compound; symmetry; system; method; remark; result
tetragonal Y15TaIr12Au4; I4mm; -; MS-PBEl; -; density of states within about 0.4 eV of the Fermi energy 0.539 states/eV per atom
tetragonal Mo3B2; P4/mbm; chromium substitutional on molybdenum (CrMo) (12-fold site), sublattice concentration 1/18; HSE06 hybrid DFT; -; density of states within about 0.4 eV of the Fermi energy 0.402 states/eV per atom
hexagonal NbCrGaC; P6_3mc; selenium substitutional on carbon (SeC), sublattice concentration 1/8; HSE06 hybrid DFT; -; density of states within about 0.4 eV of the Fermi energy 0.409 states/eV per atom
trigonal Ta3Nb4C3N4; P3m1; -; DFT (PBEsol); -; density of states within about 0.4 eV of the Fermi energy 0.450 states/eV per atom
orthorhombic Cu3BiS4; Pmn2_1; -; r2SCAN meta-GGA; -; density of states within about 0.4 eV of the Fermi energy 0.645 states/eV per atom
TiPdGe; P-62m; Nb substituting for Pd, 5.56% Nb; TASK; -; density of states within about 0.4 eV of the Fermi energy 0.507 states/eV per atom
cubic ScZrRuIr; F-43m; tungsten substitutional on scandium (WSc), sublattice concentration 1/8; DFT (PBEsol); -; density of states within about 0.4 eV of the Fermi energy 0.599 states/eV per atom
tetragonal Ru4Pt3; I4/mmm; -; HISS; -; density of states within about 0.4 eV of the Fermi energy 0.640 states/eV per atom
tetragonal Ru6CoCuAl8; P4/mmm; neutral antisite cobalt on the ruthenium sublattice (CoRu) (site 3 of 4), supercell of 32 atoms; DFT-LDA; -; density of states within about 0.4 eV of the Fermi energy 0.582 states/eV per atom
Sc4Ir7Ge6; Im-3m; Zn substituting for Ge, 1 in 12; HSE06 hybrid DFT; -; density of states within about 0.4 eV of the Fermi energy 0.324 states/eV per atom
cubic Ca2RhPd; Fm-3m; neutral interstitial hydrogen atom (H_i), supercell of 32 atoms; r2SCAN meta-GGA; -; density of states within about 0.4 eV of the Fermi energy 0.380 states/eV per atom
monoclinic NbWPd2Si2; P2_1/m; -; MS-PBEl; -; density of states within about 0.4 eV of the Fermi energy 0.462 states/eV per atom
tetragonal ZnMnAsO; P4/nmm; neutral antisite arsenic on the manganese sublattice (AsMn), supercell of 32 atoms; WC; -; "density of states within about 0.4 eV of the Fermi energy 0.324 states/eV per atom; spin polarisation of the electronic states near the Fermi level 11.41 %; total spin magnetic moment of the cell 5.377 μ_B; largest local spin magnetic moment μ_spin 4.146 μ_B"
orthorhombic Hf5ZrP2As2; Amm2; -; HISS; -; "density of states within about 0.4 eV of the Fermi energy 0.321 states/eV per atom; alloy formation enthalpy from the Cmcm parent compounds Hf3PAs and Zr3PAs 5.524 meV per atom"
Cu2AlS3; Cc; Si substituting for Al, 1 in 6; r2SCAN meta-GGA; -; density of states within about 0.4 eV of the Fermi energy 0.476 states/eV per atom
tetragonal Rb2VCl5Br; I4mm; chromium substitutional on vanadium (Cr_V), sublattice concentration 1/4; HSE06 hybrid DFT; -; "density of states within about 0.4 eV of the Fermi energy 0.039 states/eV per atom; spin polarisation of the electronic states near the Fermi level 3.39 %; total spin magnetic moment of the cell 5 μ_B; largest local spin magnetic moment μ_spin 2.897 μ_B"
tetragonal Bi2CuO4; I4/mmm; aluminum substitutional on copper (AlCu), sublattice concentration 1/5; DFT (PBEsol); -; density of states within about 0.4 eV of the Fermi energy 0.101 states/eV per atom
tetragonal Y8Si5As; I-4; -; r2SCAN+rVV10; -; density of states within about 0.4 eV of the Fermi energy 0.572 states/eV per atom
orthorhombic MnFe8Pt3; Cmmm; -; HSE12s; "not the ground state; doubtful: the run may have ended in a false, metastable or unconverged electronic or spin state"; "density of states within about 0.4 eV of the Fermi energy 0.243 states/eV per atom; spin polarisation of the electronic states near the Fermi level -31.85 %; largest local spin magnetic moment μ_spin 4.114 μ_B"
hexagonal Zr5AlSn3; P6_3/mcm; -; DFT (PBEsol); -; density of states within about 0.4 eV of the Fermi energy 0.650 states/eV per atom
trigonal Nb2MoSe2Te4; P3m1; bismuth substitutional on tellurium (BiTe) (site 3 of 4), sublattice concentration 1/16; OFR2; doubtful: the cells may differ in a second way, such as a distortion that only some of them made, so their differences needn't come from the stated change; density of states within about 0.4 eV of the Fermi energy 0.604 states/eV per atom
tetragonal HfPdCu; P4/nmm; neutral antisite palladium on the hafnium sublattice (PdHf), supercell of 24 atoms; DFT (PBEsol); -; density of states within about 0.4 eV of the Fermi energy 0.471 states/eV per atom
trigonal Sc2Ir3Ga; P-3m1; -; r2SCAN+SOC; -; density of states within about 0.4 eV of the Fermi energy 0.162 states/eV per atom
orthorhombic Hf3Pd4Si4; Immm; germanium substitutional on silicon (GeSi) (next to 6 Hf, 2 Pd and 1 Si), Ge doping level: 25%; HSE06 hybrid DFT; -; density of states within about 0.4 eV of the Fermi energy 0.220 states/eV per atom